A neutral Sn-on-Si antisite (site 4 of 5) in SnSi5C6 in P3m1 (48-atom cell, from the pure elements) was studied in MACE-MPA-0+D3(BJ) (machine-learned potential), where its formation energy equals 2.6 eV.
A 2D form of CdCl₂ (cadmium chloride) in R3̄m (1 ML) was studied in LDA, where its CBM depth below vacuum equals 4.4 eV.